Simulation summary

When PbSi5 (C2/m) is calculated with DFT-PBEsol, the bulk modulus is 75 GPa.
We ran OFR2 on Al3CoRu2 (P4/mmm) and found that its volume is 12.6 Å³ per atom.
We ran DFT-PBEsol on Pb4MgSe4S (Immm) and found that its transverse speed of sound in a polycrystal is 1.979 km/s and its elastic Debye temperature is 220.2 K.
We ran DFT (LDA) on PtRu (P4/mmm) and found that its volume is 13.9 Å³ per atom.
We ran DFT-PBEsol on AlIn2PTe3 (Cm) (remark: doubtful: differences from other cells or methods may come from unequal k-meshes, smearings or other settings) and found that its highest zone-centre vibration of the computed cell is 365.0 cm⁻¹.
When ordered Zr0.5Ti0.5VO4 (P1) is calculated with DFT-r2SCAN, the highest zone-centre vibration of the computed cell is 785.6 cm⁻¹, the largest spin moment on one atom is 0.849 μB and the energy of mixing from ZrVO4 and TiVO4 in the Pc structure is 16.82 meV/atom.
We ran MS0 on WNi3Ga2 (P4/mmm) and found that its density of states within about 0.2 eV of the Fermi level is 0.595 states/eV per atom.
We ran DFT-r2SCAN on BiKTe2 (R3m) and found that its lowest optical phonon at the zone centre (negative if imaginary) is 58.34 cm⁻¹, its mean lattice thermal conductivity at 300 K is 1.253 W/(m K), its lattice thermal conductivity across the c axis at 300 K is 1.394 W/(m K) and its mean lattice thermal conductivity at 300 K with a single isotope of each element is 1.259 W/(m K).